DFT results

crystal & symmetry & system & theory & defect formation enthalpy ΔHf [eV] \\
\hline
BeCr2O4 & Pnma & neutral Cr vacancy, Cr-rich & r²SCAN+U & 7.06 \\
hexagonal TaRu3 & P-6m2 & neutral Ta vacancy, Ta-rich & r2SCAN & 1.55 \\
monoclinic CaAgGe & C2/m & neutral Ca vacancy, Ca-rich & r2SCAN & 2.88 \\
olivine-type Mn2SiS4 & - & neutral Si vacancy, Si-rich & r2SCAN & 4.36 \\